Computed values

At the PBEsol level, Ru (hcp) sigma-7 (21-30)[0001] symmetric tilt boundary containing Pt (area per solute atom of 0.61 nm²) (remark: the same calculation in r2SCAN missed its lab check) shows an impurity segregation energy from substitutional solution in bulk ruthenium, energetically most favourable site (negative if bound) of -0.46 eV.